According to rev-vdW-DF2//r²SCAN+rVV10, the etch step (*Si)2(*SiH)SiF + HF(g) + H2O(g) → (*Si)2SiF2 + *SiH2 + H2O(g) (HF breaking the Si-Si dimer bond, with H2O as the proton's relay; biaxially strained by +2%) on Si(100)-(2×1), with one H on each dimer atom (1.23 nm² cell) (remark: not checked against measurements) has a co-adsorption energy of both molecules before reaction (negative if bound) of -0.77 eV, a reaction energy (from the separated reactants to the separated products) of -1.48 eV, a reaction energy (from the separated reactants to the adsorbed products, before desorption) of -1.69 eV and a desorption energy of the gaseous product of 0.21 eV.
At the r²SCAN+rVV10 level, the etch step (*O)3SiCl + HF(g) + H2O(g) → (*O)3SiF + HCl(g) + H2O(g) (HF replacing Cl, with H2O as the proton's relay) on low-cristobalite SiO2(101) surface with 4.9 Cl per 100 Å² (simulation box with 1.63 nm² in-plane area) (remark: not checked against measurements) shows a co-adsorption energy of both molecules before reaction (negative if bound) of -0.88 eV, a reaction energy (from the separated reactants to the separated products) of -0.55 eV, a reaction energy (from the separated reactants to the adsorbed products, before desorption) of -1.22 eV and a desorption energy of both gaseous products of 0.67 eV.